Formula, System, Functional, Remark, Result
excess fluorine atom in a-Ti₄₇N₃₃O₂₀, "in one cell, at the highest saddle of the easiest endless path, with nearby atoms Ti 1.94, Ti 1.97, Ti 2.01 Å away, without zero-point energy", PBEsol on rescaled r2SCAN geometries, "not checked against measurements; the glass itself settled at a saddle, which makes this unsure; for H in metallic glasses such barriers are mostly above the measured ones; a learned potential made the glass", "activation energy of permeation (per atom, from F2 gas) -1.62 eV"
excess argon atom in a-TiN, "in one cell, at the highest saddle of the easiest endless path, with nearby atoms N 2.36, N 2.37, Ti 2.37, Ti 2.39, Ti 2.48, N 2.55, N 2.60, Ti 2.72 Å away, without zero-point energy", DFT (r2SCAN), not checked against measurements; for H in metallic glasses such barriers are mostly above the measured ones; a learned potential made the glass, "activation energy of permeation (per atom, from Ar gas) 7.55 eV"